Computed values

Q: What does binary-encounter-Bethe (BEB) theory on G0W0 levels//ωB97X-D3(BJ) give for gaseous GaH3(py) (name: trihydrido(pyridine)gallium) (remark: this method missed its lab check)?
A: The total electron-impact ionization cross section at the peak is 17.3 Å².

Q: What does binary-encounter-Bethe (BEB) theory on G0W0 levels//ωB97X-D3(BJ) give for gaseous Zr(OEt) (name: ethoxozirconium) (remark: not checked against measurements)?
A: The total electron-impact ionization cross section at the peak is 14.7 Å² and the energy of the electron-impact ionisation cross-section maximum is 62 eV.